| Compound | Space group | System | Theory | Average phonon linewidth-to-frequency ratio at 800 K from the Boltzmann transport equation with HSE06 [%] |
|---|---|---|---|---|
| MgS | F$\bar{4}$3m | temperature: 800 | Boltzmann equation in the hybrid HSE06 | 3.32 |